self-trapped-hole peroxide state (q = +2) in amorphous Ga2O3, on atoms within a few Å of an O site at the top of the valence band, originally bonded to Ga at 1.84 Å, Ga at 1.90 Å | DFT-r2SCAN (remark: a learned potential made the glass; not checked against measurements, and a related check on crystals missed; a single hole may be bound too weakly; one site in one model; includes a lasting rearrangement of the glass) | effective correlation energy U: 0.06 eV
self-trapped-hole peroxide center with net charge +2 in amorphous In-Ga mixed oxide ([In]:[Ga] = 3:1), in the few-Å vicinity of a VBM O atom, initially threefold coordinated by In (2.02, 2.05, 2.10 Å) | HISS (remark: a learned potential made the glass; not checked against measurements, and a related check on crystals missed; a single hole may be bound too weakly; one site in one model) | effective correlation energy U: -1.08 eV
interstitial O near the interface of amorphous Al2O3 on amorphous InGaZnO4, 0.5 Å into the amorphous InGaZnO4 from interface 1, bonded to 1 O at charge +2, bonded to 2 Ga + 1 Zn at charge -2 | TASK (remark: one site in one model; the same calculation in HSE06 missed its lab check) | defect effective U parameter centered on charge state +1: 0.12 eV
N vacancy close to the Si3N4/Al0.25Ga0.75N interface for the two polar orientations of Al0.25Ga0.75N, Si3N4/Al0.25Ga0.75N interface #2 (N-polar, (000-1)), 2.3 Å on the amorphous Si3N4 side, bonded to 3 Si | DFT-r2SCAN (remark: one site in one model; a nearby site is lower; a lower state of another sort isn't counted; the defect moves or rebonds away from this site; not converged with the cell's size; the same calculation in HSE06 missed its lab check) | defect effective U parameter centered on charge state 0: -0.60 eV | defect effective U parameter centered on charge state -1: 2.95 eV
N on O's site in amorphous In-Zn oxide (In:Zn = 2:1), at an O site originally bonded to Zn at 1.94 Å, Zn at 2.03 Å, In at 2.19 Å, In at 2.20 Å | DFT-HSE06 (remark: a learned potential made the glass; not checked against measurements, and a related check on crystals missed; a single hole may be bound too weakly; one site in one model) | effective correlation energy U: -0.15 eV
N_O in amorphous In-Ga-Zn-O (In:Ga:Zn = 2:1:3), O site, originally CN = 4 with r(Zn–O) = 1.98, 2.02 Å and r(In–O) = 2.07, 2.23 Å | HISS (remark: a learned potential made the glass; not checked against measurements, and a related check on crystals missed; a single hole may be bound too weakly; one site in one model) | effective correlation energy U: 0.12 eV
O-site N in amorphous In-Ga mixed oxide ([In]:[Ga] = 1:1), mean value over the sites | DFT-HSE06 (remark: a learned potential made the glass; not checked against measurements, and a related check on crystals missed; a single hole may be bound too weakly) | effective correlation energy U: -0.24 eV
missing O atom near the interface of amorphous HfO2 with amorphous In3GaZn2O8, mixed In/Zn coordination (3 In, 1 Zn), 2.5 Å inside a-In3GaZn2O8 from interface 1 | DFT-r2SCAN (remark: one site in one model; a lower structure may be missing; the same calculation in HSE06 missed its lab check) | defect effective U parameter centered on charge state +1: -0.23 eV
interstitial carbon near the 4H-SiC(11-20)/SiO2 interface, 0.8 Å into the amorphous SiO2 from interface 1, bonded to 1 C + 1 O at charge +2, bonded to 1 C + 1 O + 1 Si at charge 0 | HISS (remark: one site in one model; the same calculation in HSE06 missed its lab check) | defect effective U parameter centered on charge state +1: -1.37 eV
O-site N in amorphous In-Zn mixed oxide ([In]:[Zn] = 1:1), site: O, original coordination: 4 In (2.10, 2.14, 2.17, 2.18 Å) | DD-PBE0 (remark: a learned potential made the glass; not checked against measurements, and a related check on crystals missed; a single hole may be bound too weakly; one site in one model) | effective correlation energy U: -0.99 eV
interstitial H near the interface of SiO2 on Si(001) under 1.5% biaxial compression, depth 8.3 Å in Si (interface 1), bonded to 2 Si in charge state +1 and to 1 Si in charge state -1 | DFT-r2SCAN (remark: one site in one model; the same calculation in HSE06 missed its lab check) | defect effective U parameter centered on charge state 0: -0.08 eV
oxygen interstitial defect in amorphous In-Ga-Zn oxide of metal composition In:Ga:Zn = 2:3:1, site forming a peroxide in charge state 0, one O bonded to Ga (1.89 Å) and In (2.37 Å), the other to Ga (1.94 Å) and In (2.20 Å) | DFT-r2SCAN (remark: a learned potential made the glass; not checked against measurements, and a related check on crystals missed; a single hole may be bound too weakly; one site in one model) | effective correlation energy U: -0.48 eV